DFT results

We ran PBEsol (partly with r2SCAN force constants) + T-matrix and Boltzmann transport on carbon-site manganese in 3C-SiC (F-43m, cubic) (net charge +2, 3 unpaired e⁻, Mn relaxes off-site to a V-Mn_i-like complex, no scattering by free electrons or holes) (remark: the same calculation in r2SCAN missed its lab check on dopants that give free carriers; the defect's scattering is probably a little low; leaves out scattering by the defect's spin or reorientation; may not be converged in the phonon mesh; from a small supercell, whose images affect the defect strongly) and found that its defect density required to reduce the lattice thermal conductivity by 10% at room temperature is 2e+18 cm^-3 and its defect density required to reduce the lattice thermal conductivity by 50% at room temperature is 3.1e+19 cm^-3.